At the r²SCAN molecular dynamics level, the recoil ejection of Br from the surface of HBr/Ge(100) at a coverage of 0.8 HBr per nm² (starting from the clean p(2×2) buckled-dimer surface) (outermost Br atom with 1 Br-Ge bond to the surface, 3.839 eV recoil along the outward surface normal, 1.28 nm² cell, 0 K, single trajectory) shows a normal kinetic energy of the Br atom at 18.39 fs of 3.13 eV, a normal kinetic energy of the Br atom at 38.19 fs of 2.23 eV, a normal kinetic energy of the Br atom at 60.19 fs of 1.53 eV, a normal kinetic energy of the Br atom at 90.99 fs of 0.93 eV and a normal kinetic energy of the Br atom at 126.19 fs of 0.66 eV.